DFT results

Mg-Cd-Pt-Ga compound MgCdPt4Ga2 (space group Cmmm) | OFR2 (remark: doubtful: the cell and its end members may not have kept one structure) | ΔH_mix relative to MgPt2Ga (I4/mmm) and CdPt2Ga (I4/mmm): 4.653 meV per atom